compound; space group; case; theory; remark; result
alpha-quartz SiO2; P3221; B on Si's site next to N on O's site, charge 0, spin 1, about C1 symmetry, nucleus: B with 3 O at 1.42 to 1.43 Å and 1 N at 1.63 Å, part of the defect, 1.63 Å from the atom with the most spin; HSE; "the ground state is unsure; HSE06, which gave the structure, may spread the hole too far; in a test radical the isotropic part was over 25% off the all-electron value"; "A(¹¹B) principal value (smallest in magnitude) -6.61 MHz; ¹¹B principal hyperfine component A_2 (intermediate in magnitude) -14.3 MHz; largest-magnitude principal value of A(¹¹B) -14.6 MHz; core-polarization correction to the ¹¹B Fermi-contact hyperfine coupling 1.43 MHz"
CH₃C(CH)C(CH)CH₃* → CH₃C(C)C(CH)CH₃* + H* on Ru(101̄1); -; -; r²SCAN+rVV10//rev-vdW-DF2; the same calculation in rev-vdW-DF2 missed its lab check; energy barrier for the surface reaction from the adsorbed initial state 0.30 eV
gas-phase reaction Zr(NMe2)3(iPr-amd) → Zr(NMe2)3 + iPr-amd; -; iPr-amd: N,N'-diisopropylacetamidinato; PBE0-D3(BJ); -; "min. d(Zr-N) to the dissociating ligand, reactant structure 2.229 Å; longest Zr-N bond length to the leaving ligand in the reactant 2.328 Å; total Wiberg-Mayer bond index to the leaving ligand 0.92; net charge on the dissociating ligand in the undissociated reactant from Bader analysis -0.67 e; ΔE_elec for dissociation into unrelaxed fragments 519 kJ mol⁻¹"
Si(001)-(2×1) slab with the remaining surface sites passivated by hydrogen; -; band of the antisymmetric deformation of SiH3 bonded to Ge (2 modes per cell) at the reacting site after the step SiH3Cl(g) → SiH3* + Cl* (at the two atoms of one dimer (bare Ge and bare Ge)), in-plane cell area of 2.4 nm²; rev-vdW-DF2; the product may have lower forms; intensity-weighted ⟨ν̃_harm⟩ 906 cm⁻¹
inward O diffusion at Rh(100); -; 6 O adatoms per cell (10.4 per nm²), the least tightly bound one going from its lowest-energy absorbed state up to 2.15 Å deep to the lowest-energy one 2.15–4.3 Å deep, the rest staying on the surface; r²SCAN+rVV10 + harmonic transition-state theory on rescaled rev-vdW-DF2 geometries and vibrations; "not checked against measurements; the layer reconstructs the surface, and other reconstructions may be lower"; "lg(k/s⁻¹) at 200 °C -14.2; lg(k/s⁻¹) at 300 °C -9.4; lg(k/s⁻¹) at 400 °C -6.1"
gas-phase reaction Bi(NHtBu)3 → Bi(NHtBu)2 + NHtBu; -; -; a collision-limit estimate on r²SCAN-D4//PBE0-D3(BJ); not checked against measurements; "log10 of the upper-bound first-order rate constant (s⁻¹) in the high-pressure limit at 200 °C -1.5; log10 of the upper-bound first-order rate constant (s⁻¹) in the high-pressure limit at 300 °C 2.5; log10 of the upper-bound first-order rate constant (s⁻¹) in the high-pressure limit at 400 °C 5.2"
tetragonal (P42/nmc) ZrO2 with Ba on 6.25% of the cation sites and Mo on 6.25% of the cation sites; -; stress-free, one quasi-random Zr28Ba2Mo2O64 cell; r²SCAN+rVV10; "not checked against measurements; the tetragonal cell is distorted, and is tetragonal only on average"; average ion-clamped dielectric constant ε_∞ 5.13
non-crystalline In–Ga–Zn oxide with [In]:[Ga]:[Zn] = 1:3:2; -; O atom (neighbours Ga at 1.84 Å (which has 4 O), Ga at 1.93 Å (5 O), Zn at 2.04 Å (5 O)), defect-free quenched configuration #1, spectral broadening 1 eV, measured ZnO peak used as the energy calibration standard; LAK with a full core hole on r²SCAN geometries; "not checked against measurements; a learned potential made the glass"; "O K-edge absorption cross section at the 1st of 5 peaks 0.85 Mb; O K-edge absorption cross section at the 2nd of 5 peaks 0.84 Mb; O K-edge absorption cross section at the 3rd of 5 peaks 0.75 Mb; maximum cross-section of the 4th of 5 peaks in the O K-edge absorption spectrum 0.68 Mb; maximum cross-section of the 5th of 5 peaks in the O K-edge absorption spectrum 0.50 Mb"
gas-phase dissociation Hacnac → acnac + H; -; parent molecule: 4-methylamino-3-penten-2-one, acnac: the neutral radical of the 4-methylamino-3-penten-2-onato ligand; r²SCAN-D4//ωB97X-D3(BJ); not checked against measurements; bond dissociation energy (BDE) at 0 K 3.96 eV
gaseous SnMe(CF3); -; name: methyl(trifluoromethyl)tin; ωB97M-V//ωB97X-D3(BJ); -; "Sn 5p character of the vertically ionized orbital 42 %; Sn 5s character of the vertically ionized orbital 22 %; C 2p character of the vertically ionized orbital 20 %; F 2p character of the vertically ionized orbital 6 %; RMS radius of the vertically ionized orbital 1.9 Å"
LaNi₂Sn₂; No. 129; relaxed using the r2SCAN functional; LAK + Boltzmann transport with a constant relaxation time; the same calculation in r2SCAN missed its lab check on Hall coefficients for a constant mean free path; "ordinary R_H at 295 K (H ∥ a, low-field limit, negative if electron-like) 2.85 ×10⁻¹⁰ m³/C; ordinary Hall resistivity per unit field ρ_H/B at 295 K for weak B along c (negative for electron-like conduction) -1.03 ×10⁻¹⁰ m³/C; directional mean of the ordinary Hall coefficient for ω_cτ ≪ 1 at 295 K (R_H < 0 for electrons) 1.55 ×10⁻¹⁰ m³/C"
a-In-Zn-O (cation ratio In:Zn = 1:3); -; "O atom (bonded to 1 In and 3 Zn; 3.09 Å from the defect) at an O vacancy holding one H (charge +1; as H on metal; the missing O was bonded to 1 In and 3 Zn; nearest metals Zn at 1.7 Å, In at 2.1 Å, Zn at 2.2 Å, Zn at 2.5 Å and Zn at 3.1 Å)"; r²SCAN; "not checked against measurements; a learned potential made the glass; without the cell's charged background, about 0.2 eV higher per unit of positive charge; with the core hole its sign may differ"; "initial-state O 1s core-level shift (CLS) from the mean O binding energy in the defect-free film 0.44 eV; initial-state O 1s core-level binding energy shift relative to the same atom in the defect-free structure 0.25 eV"
interstitial molecular O₂ in amorphous In-Ga-Zn-O with In:Ga:Zn of 5:1:6; -; site beside a cavity, triplet O₂ when q = 0, metal-bonded through only one O, O–In bond length 2.60 Å; HISS; "a learned potential made the glass; not checked against measurements, and a related check on crystals missed; one site in one model"; "(0/−2) thermodynamic transition level below the conduction band edge 0.90 eV; (0/−1) thermodynamic transition level below the conduction band edge 1.23 eV; (−1/−2) thermodynamic transition level below the conduction band edge 0.57 eV"
rocksalt lanthanum bismuthide; -; -; r²SCAN + Boltzmann transport with electron-phonon scattering; "this method missed its lab check on Hall coefficients for a constant mean free path; without dispersion, so weakly bound layers or chains may lie too far apart; its Fermi surface is small, so slight doping could change this greatly; may not be converged; the functionals disagree on the Hall coefficient's sign"; "initial slope dρ_H/dB of the ordinary Hall resistivity at 295 K (negative if electron-like) -112 ×10⁻¹⁰ m³/C; 295 K carrier Hall mobility (phonon scattering only) 98 cm²/Vs"
gas-phase reaction ZrF4(NH2Me) → ZrF4 + MeNH2; -; -; PBE0-D3(BJ); not checked against measurements; "enthalpy of bond dissociation at 298 K 99.3 kJ mol⁻¹; reaction entropy at a temperature of 298 K and a pressure of 1 bar 142 J/(mol K)"
one Cr atom on free-standing pristine monolayer 1T-HfS2; -; -; rev-vdW-DF2 on r²SCAN+rVV10 geometries; "the same calculation in r2SCAN+rVV10 missed its lab check; may not be converged"; energy at the top of the pass-through barrier, relative to the atom far from the sheet 0.12 eV